DFT results

transition state for diffusion of H into the Si-terminated MnP-type RhSi(011) surface, axes b < a < c, the most weakly bound atom of an adsorbed layer of 10.1 H atoms/nm² (8 per cell), with the others left on the surface, between its most stable site up to 2.15 Å deep and that 2.15 to 4.3 Å deep
functional: rev-vdW-DF2
vibrational frequency of H in the fixed host (lower of two modes across the path): 521 cm⁻¹
vibrational frequency of H in the fixed host (higher of two modes across the path): 1704 cm⁻¹